Computed values

compound & space group & functional & remark & energy of formation [eV per atom] \\
\hline
Sc2HfGaC & P4/mmm & DFT-PBEsol & - & -0.68 \\
GaAl3BP5 & R3m & r2SCAN+SOC & doubtful: it includes the strain energy of another functional's geometry & -0.49 \\
iridium tungsten oxide IrWO5 & I4mm & DFT-PBEsol & - & -1.22 \\
CdCu2O3 & Pmmn & DFT (LDA) & - & -0.84 \\